Computed values

## Al3CuCoRu [Amm2, orthorhombic], +2.4% strain applied along the [100] axis
DFT-PBE results
longest Cu bond length in the first coordination shell: 3.079 Å
average Poisson strain: -0.846 %

## AgCu2Sn [Pm], +0.8% uniaxial strain along [010]
DFT (LDA) results
longest Cu bond length in the first coordination shell: 3.085 Å
average Poisson strain: -0.370 %

## Cu2AuAgLa4Se8 [P2, monoclinic], +3% strain applied along the [010] axis
DFT-PBEsol results
longest Cu bond length in the first coordination shell: 2.428 Å
average Poisson strain: -1.026 %

## Al8Cu3Pt [C222, orthorhombic]
DFT-PBEsol results
longest Cu bond length in the first coordination shell: 2.618 Å

## ordered CuAl0.5Ga0.5O2 [Imm2, orthorhombic]
DFT-r2SCAN results
longest Cu bond length in the first coordination shell: 1.864 Å

## SnCuAgSe3 [Cm, monoclinic], +1.5% strain applied along the [100] axis
DFT-PBEsol results
longest Cu bond length in the first coordination shell: 2.428 Å
average Poisson strain: -0.476 %

## Co5Cu3 [Fmm2], -0.5% biaxial strain in the (010) plane
DFT-PBEsol results
longest Cu bond length in the first coordination shell: 2.515 Å
strain perpendicular to the (010) plane: 0.322 %

## AlCuAgPt [Pmmm, orthorhombic], +3.6% strain applied along the [001] axis
DFT-PBE results
longest Cu bond length in the first coordination shell: 2.917 Å
average Poisson strain: -1.117 %

## Al6Cu4CoIr [P2/m, monoclinic], at p = 8 GPa
DFT-PBEsol results
longest Cu bond length in the first coordination shell: 2.404 Å
dilatation ΔV/V: -4.976 %

## Cu7InO4 [P2/m, monoclinic], +1% strain applied along the [001] axis
DFT-PBEsol results
longest Cu bond length in the first coordination shell: 1.867 Å
average Poisson strain: -0.559 %

## Al2CuAg [P2/m, monoclinic], -1.2% biaxial strain parallel to (001)
DFT-PBE results
longest Cu bond length in the first coordination shell: 2.868 Å
strain perpendicular to the (001) plane: 1.486 %

## Ti3WIrCu5 [Amm2], at 4 GPa
DFT-r2SCAN results
longest Cu bond length in the first coordination shell: 3.080 Å
dilatation ΔV/V: -2.046 %